Simulation summary

LAK with a full core hole on r2SCAN geometries run on amorphous In-Ga-Zn-O (In:Ga:Zn = 5:1:6), O atom (neighbours Ga at 1.81 Å (which has 4 O), Zn at 2.13 Å (4 O), In at 2.18 Å (6 O), In at 2.30 Å (6 O)), defect-free, quenched sample 7, rearranged to a lower form, 1 eV broadening, energy scale calibrated to ZnO's measured peak (remark: not checked against measurements; a learned potential made the glass) finished: peak cross-section of the O K-edge absorption (1st of 3 peaks) = 1.18 Mb, peak cross-section of the O K-edge absorption (2nd of 3 peaks) = 0.63 Mb, peak cross-section of the O K-edge absorption (3rd of 3 peaks) = 0.54 Mb
r2SCAN+rVV10 run on vacuum-separated HfO2 (100) slab containing 6 cation planes and constructed from the non-centrosymmetric orthorhombic structure (space group Pca2_1), polar axis c, with 1 × (O replaced by NH) on each face per 25 Å² cell (remark: not checked against measurements; the bare film is only metastable; sensitive to the arrangement of H) finished: change in ionisation energy from the bare film (from the bulk band edge, mean of both faces) = -1.11 eV
r2SCAN meta-GGA run on amorphous In-Ga-Zn-O (In:Ga:Zn = 2:1:1), O atom (bonded to 3 In and 1 Zn; 3.10 Å from the defect) at an O vacancy with one H 2.2 Å away (charge -1; as H on metal; the missing O was bonded to 1 In and 2 Ga; the metals nearest to the vacant site are Ga at 1.0 Å, Ga at 1.8 Å, In at 2.7 Å, In at 3.0 Å and Zn at 3.4 Å) (remark: such values missed their lab check; a learned potential made the glass; metals trap two of the electrons, and in HSE06 such forms are almost never as stable as charge +1) finished: quadrupole coupling C_Q of ¹⁷O = 1.36 MHz, field-gradient asymmetry η = 0.89
TASK run on near-interface H interstitial in Al2O3/Si(001), 0.8 Å into the amorphous Al2O3 from interface 2, the lower (001) face of Si against Al2O3, bonded to 1 O at charge +1, bonded to 1 Si at charge -1 (remark: one site in one model; one charge is only metastable; the defect moves or rebonds away from this site; its depth differs with its charge; the same calculation in HSE06 missed its lab check) finished: transition level above valence band of Si (0/-1) = -1.45 eV
RPBE on rescaled r2SCAN geometries run on Os2Al3 (I4/mmm, tetragonal), isolated [100] nanowire with a diameter of 0.63 nm, made, 7 atoms per repeat, as Al4Os3 (remark: not checked against measurements) finished: excess energy over the bulk crystal (0 K, surplus atoms referred to Os metal) = 1.423 eV/atom, excess energy per nominal surface area (0 K, surplus atoms referred to Os metal) = 2.55 J/m²
HISS run on single O vacancy near where Al2O3 meets the As-terminated (001) face of GaAs, 2.5 Å into the amorphous Al2O3 from interface 1, the upper As-terminated (001) face of GaAs against Al2O3, at a site bonded to 3 Al (remark: one site in one model; a lower structure may be missing; the same calculation in HSE06 missed its lab check) finished: effective correlation energy U (charge +1) = -0.36 eV
DD-PBE0 on HSE06 geometries run on rutile SnO2, point defect Ru_Sn, charge 0, spin 1, about D2h symmetry, nucleus: Sn with 6 O at 2.06 to 2.07 Å, 3.7 Å from the atom with the most spin, mean of 4 alike (remark: the isotropic part lacks core polarization) finished: isotropic ¹¹⁹Sn hyperfine coupling a = 14.2 MHz, axial ¹¹⁹Sn hyperfine coupling b (A∥ = a + 2b) = 0.45 MHz
PBEsol on r2SCAN+rVV10 geometries run on WZ AlN(0001) between (0001)-oriented ruthenium plates with no voltage across them, 8 cation planes thick, hcp Ru strained to fit the film, abrupt single-domain model, with 1 N added for each outermost cation at its top interface, polarized away from the top interface (remark: the same calculation in HSE06 missed its lab check) finished: electron barrier (interface that the polarization points away from) = 2.76 eV, electron barrier (interface that the polarization points toward) = 2.72 eV, hole barrier (interface that the polarization points away from) = 1.46 eV, hole barrier (interface that the polarization points toward) = 1.50 eV
harmonic transition-state theory on r2SCAN+rVV10//rev-vdW-DF2 run on reaction Ru(CO)4* → Ru(CO)3* + CO* on Ru/Si-terminated CsCl-type RuSi(110) precovered with 6.2 CH3 per nm², 0.97 nm² cell (remark: the same calculation in rev-vdW-DF2 missed its lab check on clean surfaces' barriers; the surface itself rearranges; the layer rearranges into a higher form than its reference, and a lower one may exist; no saddle, as the path falls straight to the products; may be too fast, as any rise to the separated fragments isn't counted) finished: log10 of the reaction probability per collision from the gas (300 °C, if the layer doesn't block it) = 0.0
RPBE//r2SCAN+rVV10 run on bare Ti(0001), reaction SiMe3(NMe2) → SiMe3* + NMe2* (dissociative adsorption), 1.19 nm² cell (remark: not checked against measurements; its electronic state is in doubt; may bind too weakly, as it quenches the slab's magnetism in r2SCAN+rVV10; r2SCAN+rVV10's magnetism here may be an artefact) finished: adsorption energy before reaction (negative if bound) = 0.26 eV
r2SCAN with a full core hole run on amorphous GaZnO_x (Ga/Zn = 1/1), O atom (neighbours Ga at 1.81 Å (which has 4 O), Ga at 1.82 Å (4 O), Zn at 2.03 Å (5 O)), defect-free, quenched sample 5, 1 eV broadening, energy scale calibrated to ZnO's measured peak (remark: such values missed their lab check; a learned potential made the glass) finished: onset of the O K-edge absorption (where the cross-section reaches 0.25 Mb) = 532.78 eV, centroid of the O K-edge absorption (over 528 to 548 eV) = 538.98 eV, peak energy of the O K-edge absorption (the only peak) = 536.5 eV
r2SCAN meta-GGA run on TiSi2 (Cmcm, orthorhombic), N bound to the Si vacancy, the lowest of the inequivalent Si sites, N next to 3 Si and 2 Ti (remark: not checked against measurements) finished: binding energy of interstitial N to the vacancy (positive if they attract, without zero-point energy) = 0.58 eV, binding energy of interstitial N to the vacancy (positive if they attract, with zero-point energy) = 0.59 eV
r2SCAN+rVV10 on r2SCAN geometries run on Rh (Fm-3m, cubic), brittle cleavage along a (111) sheet of P solutes occupying Rh lattice sites, 4.0 P per nm² or 1 per 4 primitive cells of the plane, neutral cell, cut between atomic planes 2.19 Å apart (remark: not checked against measurements) finished: change in the rigid work of separation per P atom (from the pure crystal's) = -1.12 eV, peak traction (in rigid separation, estimated at r2SCAN's peak opening) = 32.0 GPa, relative change in the peak traction (from the pure crystal's, estimated at r2SCAN's peak opening) = -13.8 %
HSE06 hybrid DFT run on HfZrO4 (Pc, monoclinic), Mg_Hf–Si_Hf pair, polar orthorhombic phase, Hf and Zr in alternate (001) planes, charge -1, spin 1/2, about C1 symmetry, nucleus: O with 1 Si at 1.60 Å and 1 Zr at 2.20 Å, 2.72 Å from the atom with the most spin (remark: this charge is never the stable one) finished: principal ¹⁷O hyperfine value (smallest in size) = -2.14 MHz, principal ¹⁷O hyperfine value (middle in size) = -2.32 MHz, principal ¹⁷O hyperfine value (largest in size) = -23.2 MHz, core-polarization part of the isotropic ¹⁷O hyperfine coupling = 5.66 MHz
HSE06 on r2SCAN geometries run on amorphous GaZnO_x (Ga/Zn = 1/2), O atom (bonded to 1 Ga and 2 Zn; 2.56 Å from the defect) at an O vacancy holding one H (charge +1; as H on metal; the missing O was bonded to 1 Ga and 3 Zn; nearest metals Ga at 1.7 Å, Zn at 2.2 Å, Zn at 2.3 Å, Zn at 2.6 Å and Zn at 3.4 Å) (remark: such values missed their lab check; a learned potential made the glass) finished: quadrupole coupling C_Q of ¹⁷O = 4.37 MHz
ωB97M-V//ωB97X-D3(BJ) (ωB97X-V for some structures) run on bimolecular gas-phase exchange RuCl2(CO)3 + Al(CH3)3 → Ru(CH3)Cl(CO)3 + Al(CH3)2Cl finished: Eckart tunneling factor at the highest transition state (100 °C) = 1, Eckart tunneling factor at the highest transition state (200 °C) = 1, Eckart tunneling factor at the highest transition state (300 °C) = 1, Eckart tunneling factor at the highest transition state (400 °C) = 1
optB88-vdW//rev-vdW-DF2 run on conversion of adsorbed CH2C(O)CHCHCHC and adsorbed oxygen into adsorbed CH2C(O)CCHCHC and adsorbed OH on Pt(111) (remark: the same calculation in rev-vdW-DF2 missed its lab check) finished: activation barrier from the separately adsorbed reactants = 1.13 eV
HSE06 on r2SCAN geometries run on amorphous Ga2O3, Ga atom (bonded to 4 O at 1.81 to 1.90 Å), defect-free, quenched sample 6 (remark: such values missed their lab check; a learned potential made the glass) finished: quadrupole coupling C_Q of ⁷¹Ga = -22.9 MHz
DD-RSH-CAM run on luzonite-type Ga3AlAs4, point defect Pb_Al, an ordered alloy (remark: a charge may not be stable; this method missed its lab check on levels) finished: emission width at 300 K (hole capture at charge 0) = 0.23 eV
DFT (PBEsol) run on Ru atom at the Mo/Ta coincidence interface with Mo(110) ∥ bcc Ta(110), one solute atom per 0.63 nm², matched at 9:8 surface cells, rotated by 19.5°, Ta strained by 1.1% and 1.1% (remark: the same calculation in r2SCAN missed its lab check; an idealized interface, with no sites tried inside the Ta; an atom of the conductor has entered the other material) finished: Rice-Wang change in the work of separation per solute atom (negative if embrittling) (solute on the Ta fracture surface) = -0.52 eV
r2SCAN meta-GGA run on m-ZrO2(010) with TiN(001) top and bottom electrodes and 5.5 additional O atoms per nm², Ti atom (bonded to 1 O at 2.05 Å and 5 N at 2.08 to 2.15 Å; bonded to the added O; 4.2 Å into the electrode from the electrode's other outer plane) at interstitial O (2.4 Å into the electrode from the electrode's outer plane) in a stack (remark: one small model of the interface; includes a wider rearrangement of the stack; atoms move off their sites) finished: Bader charge of Ti (ground state) = 1.87 e
TASK on r2SCAN geometries run on AlN:Y (P63mc, [Y] = 1.3×10²¹ cm⁻³, 2.78% of Al sites), periodic array of neutral dopants, at the undoped r2SCAN lattice, no spin-orbit coupling (remark: not checked against measurements) finished: calculated mean energy of the impurity band in the gap (above the valence band edge) = 0.11 eV, calculated bottom of the impurity band in the gap (above the valence band edge) = 0.00 eV, calculated top of the impurity band in the gap (above the valence band edge) = 0.16 eV, filling of the impurity band in the gap = 100 %, share on Y of the impurity band in the gap = 21 %, share on Y's neighbors of the impurity band in the gap = 44 %
DFT (PBEsol) run on MoSi2 (P6222), C40 structure, in shear on (0001) along [-12-10], other stresses relaxed (remark: not checked against measurements; treated as a metal, though r2SCAN gives it a small gap) finished: engineering shear strain at the peak stress = 19.2 %
PW6B95-D3(BJ)//ωB97X-D3(BJ) run on the reactant complex of the gas-phase abstraction Ga(C2H5)3 + CH3 → Ga(C2H4)(C2H5)2 + CH4, doublet (remark: not checked against measurements) finished: enthalpy at 298 K relative to the separated reactants = -22.4 kJ/mol